r²SCAN+U gives NiInO3 (P4/mbm) a V/N of 10.2 Å³/atom. r2SCAN predicts that Sc6Si (Cmcm) (no spin) has an E$_f$ of -0.24 eV/atom.